DFT results

A surface Ru atom (bonded to 9 Ru, and to F of the adsorbate; 1.2 Å below the adsorbate-free surface's top heavy atom; one of 2 alike) beside reacted XeF2 (split into Xe (on Ru) and 2 × F (on Ru)) on Ru(0001)-p(2×2)-O (θ = 1/4, hcp sites) (adsorbed at an areal density of 0.99/nm²) was studied in r2SCAN+rVV10 (remark: other products may be lower), where its shortest Ru–Ru bond length equals 2.57 angstrom, its Ru-Ru bond length (max) equals 2.72 angstrom and its length of the Ru-F bond to the adsorbed species equals 1.92 angstrom.